DFT results

According to r²SCAN ΔSCF on r²SCAN+rVV10 geometries, a surface O atom (bonded to H and 2 Hf; donating an H bond to O; 0.9 Å below the surface's top heavy atom; one of 4 alike) of aminated m-HfO$_{2}$(001) (3.8 μ-NH$_{2}$ nm⁻², 3.8 μ-OH nm⁻²) (remark: its lab check passed, but had no case like this; the surface is metastable, as it has a lower form) has a core-level O 1s binding energy (from the vacuum level, calibrated to one measured line) of 535.74 eV, a core-level O 1s binding-energy shift (relative to the substrate's own line) of 1.03 eV, an initial-state part of the O 1s shift (relative to the substrate's own line) of 0.24 eV and a final-state (screening) part of the O 1s shift (relative to the substrate's own line) of 0.79 eV.

According to HSE06 ΔSCF on r²SCAN+rVV10 geometries, a surface O atom (bonded to H and Si, and to Ge of the adsorbate; donating an H bond to O; level with the adsorbate-free surface's top heavy atom) beside intact adsorbed GeF4 on α-cristobalite SiO2(101) with 4.9 single silanols per nm² (coverage 0.61 per nm²) (remark: its lab check passed, but had no case like this; at best metastable, as a reacted form is lower) has a core-level O 1s binding energy (from the vacuum level of the adsorbate-free surface, calibrated to one measured line) of 539.59 eV and a core-level O 1s binding-energy shift (relative to the substrate's own line) of 1.64 eV.

According to PBEsol ΔSCF on r²SCAN+rVV10 geometries, an O atom (bonded to H and C) of intact adsorbed acetic acid on bare α-Al2O3(0001) (coverage 0.73 per nm²) (remark: at best metastable, as a reacted form is lower; less sure, as electrons probably drifted into a level that the hole pulls down) has a core-level O 1s binding energy (from the vacuum level of the adsorbate-free surface, calibrated to one measured line) of 540.85 eV and a core-level O 1s binding-energy shift (relative to the substrate's own line) of 5.39 eV.